Calculated properties

crystal & system & method & remark & ⁹¹Zr anisotropic hyperfine coupling constant b (A∥ = a + 2b) [MHz] \\
\hline
monoclinic ZrO$_2$ & nitrogen–niobium complex ($\mathrm{N_{O}}$–$\mathrm{Nb_{Zr}}$), charge -1, spin 1/2, on the O site with 4 Zr at a mean 2.21 Å, about C1 symmetry, nucleus: Zr with 6 O at 2.07 to 2.31 Å and 1 N at 2.19 Å, 3.34 Å from the atom with the most spin & PBEsol on HSE06 geometries & hardly checked against measurements for such a metal; the isotropic part lacks core polarization & -1.20 \\